DFT results

| Crystal | Symmetry | Functional | Remark | Electron effective mass [m_e] |
|---|---|---|---|---|
| rhombohedral Hg2Zn3S3Se2 | R3m, no. 160 | HISS+SOC | - | 0.13 |
| KNa2Au3SbP | R3m | rMGGAC | doubtful | 0.19 |
| rhombohedral In5Al2P4As3 | R3m, no. 160 | DFT-HSE06 | - | 0.09 |
| orthorhombic Cs2H4AsP | Imm2, no. 44 | r2SCAN+D3(BJ) | - | 0.86 |
| tetragonal SrAl2Se4 | I422, no. 97 | TASK | - | 0.41 |
| rhombohedral SnPb3SeTe3 | R3m, no. 160 | DFT (LDA) | doubtful: the gap is so narrow that the bands may be inverted | 0.10 |
| tetragonal SrAg2S2 | I4_1/amd, no. 141 | LAK | - | 0.30 |
| orthorhombic calcium trisulfide | Aea2, no. 41 | SOGGA | - | 0.63 |